Simulation summary

1. Bi12GeO20 (space group I23): DFT-r2SCAN static k value 37.5 [expt.: static permittivity = 38 (298 K, clamped)]